Calculated properties

- Ti5Mo3 in Pmm2: PET-OMAD-S (machine-learned potential) average volume per atom 15.9 Å³ per atom
- ordered GaAs0.75Sb0.25 in P1: r2SCAN meta-GGA a 4.079 angstrom, unit-cell parameter b 7.067 angstrom, lattice parameter c 14.05 angstrom
- YIn6GaN8 in P-42m, Pb substituting for In (site 3 of 3), 1 in 12: r2SCAN meta-GGA a 4.988 angstrom, lattice parameter c 9.982 angstrom, mean dopant-site bond length (CN = 4) 2.272 angstrom, change in cell volume per atom 1.404 %
- Na5H4F in R-3m, neutral H vacancy (site 2 of 2), 40-atom cell: r2SCAN+rVV10 M_tot per cell 1 μ_B, largest local spin magnetic moment μ_spin 0.021 μ_B
- CaRuRhAs2(100) surface in I-4m2, 6.1 Å film: r2SCAN meta-GGA nearest-neighbor distance averaged over all atoms 2.538 angstrom, slab thickness between the outermost nuclei 4.331 angstrom, closest atom–atom distance 2.364 angstrom
- SiO2 in Pmma: DFT (PBEsol) calculated largest gap near EF 5.478 eV, calculated gap between the highest occupied and lowest unoccupied levels 5.478 eV; vs measured: SiO2 (amorphous, fused silica): band gap 8.9 eV
- La2CuAl6Si4 in R-3m, (10-11) surface, 10.8 Å film: HSE06 hybrid DFT calculated bandgap 0.00 eV
- In2B5N7 in Cm: r2SCAN meta-GGA a 14.08 angstrom, unit-cell parameter b 2.709 angstrom, lattice parameter c 6.617 angstrom
- Zr2Fe3Si in P6_3/mmc: GAM density of states N(E) averaged over approximately EF ± 0.4 eV 0.626 states/eV per atom, spin polarisation in the vicinity of the Fermi level -0.98 %, largest local spin magnetic moment μ_spin 1.968 μ_B
- HfZr2S2Se4 in Cm: rVV10 E_f -1.43 eV atom⁻¹
- AlSb(010) surface in Cm, 9.6 Å film: DFT (PBEsol) E_vac − EF 4.32 eV; vs measured: AlSb (zincblende, F-43m): work function 4.86 eV
- Hf2CrSi2 in P4/mbm, (100) surface, 16.0 Å film: DFT (PBEsol) total magnetic moment per atom 0.19 μB per atom